First-principles data

Si0.5Ge0.5(100), with OH on each dimer's Si and H on its Ge, on alternate sides of the row, reaction O-[C3H9Si]* + Hf(NMe2)4 → O-Hf(NMe2)3* + [C3H9Si]NMe2 (Hf(NMe2)4 = tetrakis(dimethylamido)hafnium) at a full inhibitor layer of (dimethylamino)trimethylsilane (bound by SiMe3(NMe2) + H* → SiC3H9* + C2H7N; 3.3 per nm²), less one molecule per cell,, 1.22 nm² cell; optB88-vdW//r2SCAN+rVV10 (remark: not checked against measurements; from a constrained structure, not a true saddle; one random arrangement of the alloy); ETS − E(separated reactants): 1.33 eV; energy barrier with respect to the adsorbed state: 2.39 eV
bare TiN(100), reaction Y(MeCp)3 → Y(MeCp)2* + MeCp* (Y(MeCp)3 = tris(methylcyclopentadienyl)yttrium) at a full inhibitor layer of butanethiol (bound by BuSH → C4H9S* + ½ H2; 5.6 per nm²), 1.78 nm² cell, gas at 10 Pa; transition-state theory on optB88-vdW//r2SCAN+rVV10 (remark: not checked against measurements; a structure isn't fully relaxed; a surface atom is drawn up, over an unknown barrier; from a constrained structure, not a true saddle; its electronic state is in doubt; the final products' energy is unknown; the reference layer relaxed to a lower form; with estimated vibrations); log10 of the net rate per site in s⁻¹ at 150 °C, for this reaction in the absence of competing ones: -91.7; log10 of the net rate per site in s⁻¹ at 250 °C, for this reaction in the absence of competing ones: -74.6; log10 of the net rate per site in s⁻¹ at 350 °C, for this reaction in the absence of competing ones: -63.0
clean copper (110) surface, HfCl4 adsorbed on a full inhibitor layer of butanethiol (bound by BuSH → C4H9S* + ½ H2; 5.6 per nm²), less one molecule per cell,, 1.08 nm² supercell; rev-vdW-DF2//r2SCAN+rVV10 (remark: not checked against measurements); molecular E_ads, negative for exothermic adsorption: -0.41 eV
a-HfO2 (6.7 OH/nm²), reaction O-H* + Hf(NMe2)4 → O-Hf(NMe2)3* + HNMe2 (Hf(NMe2)4 = tetrakis(dimethylamido)hafnium) at a full inhibitor layer of butanoic acid (bound by nPrCOOH + OH* → C4H7O2* + H2O; 5.0 per nm²), less one molecule per cell,, 1.19 nm² supercell; HSE06-D3(BJ)//r2SCAN+rVV10 (remark: not checked against measurements; a surface atom is drawn up, over an unknown barrier; one patch of a glass that a learned potential made); final-state energy with products adsorbed, relative to reactants at infinite separation: -0.57 eV; ΔE, separated reactants → separated products: -0.25 eV